formula  symmetry  system  theory  N(E_F) [states/(eV atom)]
HfN  Fm-3m  randomly placed Ta atoms on Hf sites, 12.0 per 100 lattice sites, or 24% of the Hf sites  r2SCAN on PBEsol geometries  0.29